Simulation summary

Calculations on PdPtTi2 (Pm) with EAM (force field) (remark: doubtful) yield a volume of 16 Å³ per atom. Calculations on KMoOsO6 (P-31m) with PBEsol (remark: doubtful) yield a volume of 15 Å³ per atom.